Computed values

compound & system & theory & remark & result \\
\hline
gaseous AlH3(SMe2) & name: (dimethyl sulfide)trihydridoaluminium & binary-encounter-Bethe (BEB) theory on G0W0 levels//ωB97X-D3(BJ) & this method missed its lab check & maximum total electron ionization cross section σ$_{max}$ 14.5 Å² \\
N-containing O vacancy near the interface of Al$_{2}$O$_{3}$ on an Ga-terminated GaAs(001) surface & 0.1 Å into the amorphous Al2O3 from interface 1, the upper cation-terminated (001) face of GaAs against Al2O3 & HISS & one site in one model; includes a wider rearrangement of the stack; not checked against measurements & E$_{b}$(N) at constant q = 0 (vs. free N atom, E$_{b}$ > 0 means bound) 4.92 eV; energy released on binding a free N atom with the Fermi level at the bottom of the GaAs conduction band 6.37 eV \\
a-In-Ga-O (cation ratio In:Ga = 1:2) & O atom (bonded to 3 Ga; 2.76 Å from the defect) at interstitial H (charge -1; as H on metal; nearest metals Ga at 1.8 Å, In at 2.0 Å, In at 2.1 Å, Ga at 3.0 Å and Ga at 3.6 Å) & DFT (r2SCAN) & such values missed their lab check; a learned potential made the glass; usually not the lowest form at this charge & ¹⁷O quadrupolar coupling constant C_Q 5.92 MHz; EFG tensor asymmetry 0.54 \\
amorphous SiO$_{2}$ surface carrying 4.1 × 10¹⁴ OH/cm² & band of the rock of CH2 bonded to C and Si (mixed with the rock of CH3 bonded to C; rock of CH2 bonded to two C; one mode per cell) at the reacting site before the step O-H* + O-Si(nPr)Cl2* → (O)2Si(nPr)Cl* + HCl (earlier: Si(nPr)Cl3 binds at O-H and loses Cl as HCl), cell covering 1.5 square nanometres & DFT-PBEsol & not checked against measurements; one small patch, and a learned potential made the glass; rough, from few k-points & in-plane IR intensity per cell (x + y) 31 km/mol \\